Computed values

With HSE06 with spin–orbit coupling, we obtain for the Al0.875Ga0.125As/Al0.375Ga0.625As interface on a (001) GaAs substrate an electron barrier from the first layer into the second of 0.143 eV, a hole barrier from the first layer into the second of -0.295 eV, a calculated first layer's gap of 1.965 eV and a calculated second layer's gap of 1.812 eV.